Calculations on InGaN2 in P-4m2 (-2% biaxial strain in the (001) plane) with DFT-PBEsol yield a minimum optical phonon frequency ω_min at the Γ point (imaginary modes negative) of 141.3 cm-1.
With SevenNet-l3i5 (machine-learned potential), we obtain for ordered Si0.5Ge0.5 in P6_3/mmc an energy relative to wurtzite of 221.1 meV atom⁻¹.